Simulation summary

Ruddlesden-Popper Ba2ZrO4 (space group I4/mmm) / HSE06+BSE / refractive index at 589 nm including excitonic effects: 2.160
GaSi3C3N (space group Pm) / HSE06+BSE / refractive index at 589 nm including excitonic effects: 2.655
GeSiO4 (space group Pmmm, orthorhombic) / G0W0+BSE / refractive index at 589 nm including excitonic effects: 1.791
ZnSiO3 (space group R3c, rhombohedral) / HSE06+BSE / refractive index at 589 nm including excitonic effects: 1.973 [expt.: ZnSiO3 (amorphous): refractive index = 1.65 (at 589 nm)]